1. gas-phase dissociative electron attachment e⁻ + Pd(hfac)2 → Pd(hfac) + hfac⁻, hfac: hexafluoroacetylacetonato: ωB97M-V//ωB97X-D3(BJ) (remark: not checked against measurements) thermochemical onset at 0 K -0.68 eV
2. gas-phase reaction e + CH2FO → HCOF + H⁺ + 2e, parent molecule: fluoromethoxy radical: CCSD(T)//ωB97X-D3(BJ) (remark: not checked against measurements) thermochemical onset at 0 K 13.96 eV
3. gas-phase dissociative ionization e⁻ + GaCl2(StBu) → GaCl2 + StBu⁺ (rearranged) + 2 e⁻: PBE0-D3(BJ)//ωB97X-D3(BJ) (remark: not checked against measurements) thermochemical onset at 0 K 9.58 eV
4. gas-phase ion-pair formation e⁻ + MoCpH → MoH⁺ + Cp⁻ + e⁻: PBE0-D3(BJ)//ωB97X-D3(BJ) (remark: not checked against measurements; a ground state's spin is unsure) thermochemical onset at 0 K 8.92 eV
5. gas-phase ion-pair formation e⁻ + AlH2(OtBu) → AlH(OtBu)⁺ (rearranged) + H⁻ + e⁻: CCSD(T)//ωB97X-D3(BJ) (remark: not checked against measurements) thermochemical onset at 0 K 9.49 eV
6. dipolar dissociation (DD) channel e⁻ + Mo(OH)4 → [OH]⁻ + [Mo(OH)3]⁺ + e⁻ (gas phase): r2SCAN-D4//ωB97X-D3(BJ) (remark: not checked against measurements; a ground state's spin is unsure) thermochemical onset at 0 K 9.43 eV
7. the gas-phase dissociative electron attachment e⁻ + POCl2 → POCl⁻ + Cl: CCSD(T)//ωB97X-D3(BJ) (remark: not checked against measurements) thermochemical onset at 0 K 0.23 eV
8. gas-phase dissociative electron attachment e⁻ + SH(OiPr) → S(OiPr)⁻ + H: r2SCAN-D4//ωB97X-D3(BJ) (remark: not checked against measurements) thermochemical onset at 0 K 1.58 eV
9. gas-phase dissociative ionization e⁻ + Nb(NtBu)(OH)3 → Nb(OH)3 + NtBu⁺ (rearranged) + 2 e⁻: B2GP-PLYP-D3(BJ)//ωB97X-D3(BJ) (remark: not checked against measurements; a ground state's spin is unsure) thermochemical onset at 0 K 12.01 eV
10. gas-phase dissociative electron attachment e⁻ + Ti(MeCp)I3 → Ti(MeCp)I2 + I⁻: r2SCAN-D4//ωB97X-D3(BJ) (remark: not checked against measurements) thermochemical onset at 0 K -0.56 eV
11. gas-phase dissociative ionization e⁻ + nBuNH2 → nBu + NH2⁺ + 2 e⁻, parent molecule: butylamine: CCSD(T)//ωB97X-D3(BJ) thermochemical onset at 0 K 14.71 eV
12. the gas-phase ion-pair formation e⁻ + ZnMe(nPr) → ZnMe⁻ + nPr⁺ (rearranged) + e⁻: CCSD(T)//ωB97X-D3(BJ) (remark: not checked against measurements) thermochemical onset at 0 K 9.49 eV
13. dissociative electron attachment to gas-phase GeH2I2 yielding GeHI2⁻ + H: B2GP-PLYP-D3(BJ)//ωB97X-D3(BJ) (remark: not checked against measurements) thermochemical onset at 0 K -0.01 eV
14. reaction TaO(g) + e⁻ → Ta⁺(g) + O⁻(g) + e⁻: r2SCAN-D4//ωB97X-D3(BJ) (remark: not checked against measurements; an atom's spin-orbit lowering may be too small) thermochemical onset at 0 K 13.91 eV
15. reaction C2H5Br(g) + e⁻ → CH3CHBr(g) + H⁻(g), parent molecule: bromoethane: ωB97M-V//ωB97X-D3(BJ) (remark: not checked against measurements) thermochemical onset at 0 K 3.40 eV
16. gas-phase electron–InHFCl collision process yielding the InHCl⁺ fragment ion, a neutral F atom and 2 free electrons: ωB97M-V//ωB97X-D3(BJ) (remark: not checked against measurements) thermochemical onset at 0 K 12.16 eV